Computed values

Crystal	Space group	System	Functional	Energy of substitution [eV]
CuPd9Zr2	P4/mmm	yttrium atom occupying a zirconium lattice site (Y_{Zr}), substituted fraction x = 1/4	GGA-PBEsol	0.24
CoSiTa	F-43m	vanadium atom occupying a tantalum lattice site, substituted fraction x = 1/8	PET-OMat-S (machine-learned potential)	0.35
AgAlTe4Zn2	I-42m	gallium atom occupying an aluminum lattice site (Ga_{Al}), substituted fraction x = 1/4	GGA-PBEsol	0.29
rhombohedral AlBiO3	R3c	gold atom occupying an aluminum lattice site (Au_{Al}), substituted fraction x = 1/8	PET-OMat-S (machine-learned potential)	9.71
AlGa2N5Sc2	R3m	zirconium atom occupying a scandium lattice site (Zr_{Sc}) (site 2 of 2), substituted fraction x = 1/8	HSE	1.59
InNb3	Pm-3n	aluminum atom occupying an indium lattice site (Al_{In}), substituted fraction x = 1/8	MACE-MPA-0 (machine-learned potential)	-0.90
Cu3Au-type Ir3V	-	silver atom occupying a vanadium lattice site (Ag_{V}), substituted fraction x = 1/8	GGA-PBEsol	3.30
BiSe6Sn5	C2/m	indium atom occupying a tin lattice site (In_{Sn}) (site 3 of 3), substituted fraction x = 1/20	GGA-PBEsol	-0.30
Ba2PtZn2	C2/m	gold atom occupying a platinum lattice site (Au_{Pt}), substituted fraction x = 1/6	HSE	0.65
Ba2BiI	R-3m	calcium atom occupying a barium lattice site (Ca_{Ba}), substituted fraction x = 1/14	r²SCAN	0.59
MgS3Te3Zn5	P3m1	antimony atom occupying a sulfur lattice site (Sb_{S}) (site 1 of 3), substituted fraction x = 1/9	r²SCAN	2.48
ordered Mg0.5Zn1.5Y	P-3m1	lanthanum atom occupying an yttrium lattice site (La_{Y}) (site 3 of 3), substituted fraction x = 1/12	HSE	0.14